Simulation summary

Within DFT-r2SCAN, α-B (R-3m) is found to have a compliances at 0 K (S11 + S12) of 1.83 1/TPa, a compliances at 0 K (S13) of -0.11 1/TPa and a compliances at 0 K (S33) of 1.65 1/TPa.

Within r2SCAN+U, MnSr2Si2O7 melilite is found to have a compliances at 0 K (S11 + S12) of 5.65 1/TPa, a compliances at 0 K (S13) of -2.32 1/TPa and a compliances at 0 K (S33) of 9.28 1/TPa.

Within DFT-r2SCAN, Mg2PN3 (Cmc21) is found to have a compliances at 0 K (S11) of 4.02 1/TPa, a compliances at 0 K (S22) of 4.67 1/TPa, a compliances at 0 K (S33) of 6.69 1/TPa, a compliances at 0 K (S12) of -0.92 1/TPa, a compliances at 0 K (S13) of -1.41 1/TPa and a compliances at 0 K (S23) of -2.13 1/TPa.

α-Ta5Si3 (I4/mcm) was studied in DFT-r2SCAN, where its compliances at 0 K (S11 + S12) equals 2.26 1/TPa, its compliances at 0 K (S13) equals -0.84 1/TPa and its compliances at 0 K (S33) equals 3.23 1/TPa.

Within r2SCAN+rVV10, 1T-PdTe2 is found to have a compliances at 0 K (S11 + S12) of 7.79 1/TPa, a compliances at 0 K (S13) of -4.44 1/TPa and a compliances at 0 K (S33) of 18.9 1/TPa.

Within DFT-r2SCAN, zircon (ZrSiO4) is found to have a compliances at 0 K (S11 + S12) of 2.68 1/TPa, a compliances at 0 K (S13) of -0.87 1/TPa and a compliances at 0 K (S33) of 2.69 1/TPa.

Within DFT-r2SCAN, Sc2SeS2 (Immm) is found to have a compliances at 0 K (S11) of 8.32 1/TPa, a compliances at 0 K (S22) of 6.79 1/TPa, a compliances at 0 K (S33) of 14.3 1/TPa, a compliances at 0 K (S12) of -1.07 1/TPa, a compliances at 0 K (S13) of -2.58 1/TPa and a compliances at 0 K (S23) of -2.34 1/TPa.

Within DFT-r2SCAN, Au2YSi2 (I4/mmm) is found to have a compliances at 0 K (S11 + S12) of 6.91 1/TPa, a compliances at 0 K (S13) of -3.59 1/TPa and a compliances at 0 K (S33) of 8.68 1/TPa.

Within r2SCAN+U, Mn3B2O6 (Pnnm) is found to have a compliances at 0 K (S11) of 5.49 1/TPa, a compliances at 0 K (S22) of 6.69 1/TPa, a compliances at 0 K (S33) of 5.79 1/TPa, a compliances at 0 K (S12) of -2.13 1/TPa, a compliances at 0 K (S13) of -1.63 1/TPa and a compliances at 0 K (S23) of -1.31 1/TPa.

Within DFT-r2SCAN, Hf3Ge2 (P4/mbm) is found to have a compliances at 0 K (S11 + S12) of 3.77 1/TPa, a compliances at 0 K (S13) of -1.60 1/TPa and a compliances at 0 K (S33) of 6.00 1/TPa.

Within DFT-r2SCAN, shandite In2Co3S2 is found to have a compliances at 0 K (S11 + S12) of 5.01 1/TPa, a compliances at 0 K (S13) of -1.41 1/TPa and a compliances at 0 K (S33) of 7.47 1/TPa.

Zn5Ca (P6/mmm) was studied in DFT-r2SCAN, where its compliances at 0 K (S11 + S12) equals 6.78 1/TPa, its compliances at 0 K (S13) equals -1.40 1/TPa and its compliances at 0 K (S33) equals 6.38 1/TPa.

Within DFT-r2SCAN, kotulskite (PdTe) (P63/mmc) is found to have a compliances at 0 K (S11 + S12) of 6.40 1/TPa, a compliances at 0 K (S13) of -3.40 1/TPa and a compliances at 0 K (S33) of 10.5 1/TPa.